{"formula": "amorphous InGaZnO₄ quenched at 270 K/ps", "case": "In atom (bonded to 6 O at 2.03 to 2.39 Å), melt-quench model no. 1, without defects", "xc": "r2SCAN with semicore states", "remark": "such values missed their lab check, which had only other elements; a learned potential made the glass", "¹¹⁵In quadrupolar coupling constant C_Q [MHz]": -272}
{"formula": "amorphous InGaZnO_x (In/Ga/Zn molar ratio 10/1/1)", "case": "In atom (bonded to 5 O; 3.64 Å from the defect) at interstitial H (charge +1; as a hydroxyl; nearest metals In at 2.7 Å, In at 2.7 Å, In at 2.8 Å, In at 2.8 Å and In at 2.9 Å)", "xc": "r2SCAN meta-GGA", "remark": "such values missed their lab check, which had only other elements; a learned potential made the glass", "¹¹⁵In quadrupolar coupling constant C_Q [MHz]": 188, "electric-field-gradient (EFG) asymmetry η": 0.70}